## coherent epitaxial film of Al<sub>0.25</sub>Ga<sub>0.75</sub>N on the (0001) surface of GaN, N atom (bonded to 1 Al at 1.90 Å and 3 Ga at 1.95 Å; 0.9 Å into the GaN from the interface at the N face (000-1) of GaN) in a stack
HSE06 results
remark: one small model of the interface; the alloy is an ordered stand-in
ground-state intrinsic atomic orbital (IAO) charge on the nitrogen atom: -0.91 e